Computed values

At the hybrid DFT (HSE06) level, In2ZrI6 [P21/c] shows a calculated direct gap Eg^dir of 1.90 eV. At the hybrid DFT (HSE06) level, Li1 O3 P1 [Ibam] shows a calculated direct gap Eg^dir of 7.75 eV and a volumetric mass density of 2.36 g/cm^3. In experiments on Li1 O3 P1 (monoclinic, P2/c), the density is 2.461 g/cm³. According to PBE0, Ba2 Hf1 O6 Si1 [Fm-3m] has a calculated direct gap Eg^dir of 6.51 eV, a volumetric mass density of 7.76 g/cm^3 and a signed distance to the hull of all other phases (positive above) of 185 meV/atom. According to DFT (r2SCAN), Ra2SrMoO6 [C2/m] has a calculated direct gap Eg^dir of 2.59 eV. According to hybrid DFT (HSE06), ZnB2O4 [I-4] has a calculated direct gap Eg^dir of 7.35 eV. According to hybrid DFT (HSE06), Ca1 Cu2 S4 Si1 [Pmn2₁] has a calculated direct gap Eg^dir of 3.36 eV. According to hybrid DFT (HSE06), LiBiS2 [R-3m] has a calculated direct gap Eg^dir of 2.03 eV, a volumetric mass density of 5.46 g/cm^3 and a signed distance to the hull of all other phases (positive above) of 2 meV/atom. At the DFT (r2SCAN) level, S2 Sc2 Se1 [Immm] shows a calculated direct gap Eg^dir of 1.91 eV. At the hybrid DFT (HSE06) level, C2 Na2 O4 [P2₁/c] shows a calculated direct gap Eg^dir of 5.16 eV. At the r2SCAN+rVV10 level, Br3 Sb1 Sr3 [Pm-3m] shows a calculated direct gap Eg^dir of 1.83 eV. According to DFT (r2SCAN), anticotunnite Na₂S has a calculated direct gap Eg^dir of 2.90 eV. According to hybrid DFT (HSE06), kesterite-type Cu₂ZnSnSe₄ has a calculated direct gap Eg^dir of 0.81 eV. Measurements on Cu2ZnSnSe4 (I-4) find a band gap of 1.0 eV (tetragonal).